| Compound | Symmetry | Case | Functional | Remark | Result | experiment |
|---|---|---|---|---|---|---|
| ordered Rb$_{0.5}$Li$_{0.5}$F | C2/c | uniaxial strain ε = +0.8% along [100] | r2SCAN meta-GGA | - | calculated E$_{gap}$ 7.3 eV | - |
| Nb2O5 | Pmmn | -1% uniaxial strain along [001] | GGA-PBEsol | without LO-TO splitting | highest Γ-point phonon frequency 965 cm^-1 | unstrained Nb2O5 (H, P2/m): highest zone-centre phonon 995 cm⁻¹ (298 K) |
| Al$_{2}$InSc$_{3}$N$_{6}$ | C2 | uniaxial strain ε = -1% along [001] | PET-OMat-S (machine-learned potential) | - | strain-induced change in total energy 1.116 meV/atom; longitudinal stress in uniaxial tension (+) or compression (−) -3.438 GPa | - |
| ordered Sn$_{0.0625}$Si$_{0.4375}$Ge$_{0.5}$ | P-4m2 | - | GFN1-xTB (tight binding) | - | elastic tensor component C$_{33}$ 109.1 GPa; elastic tensor component C$_{44}$ 42.20 GPa; polycrystalline Poisson's ratio ν (Hill average) 0.294; empirically estimated Vickers hardness 5.380 GPa; polycrystalline longitudinal sound velocity 5.579 km s⁻¹; shear sound speed (polycrystalline) 3.011 km s⁻¹ | - |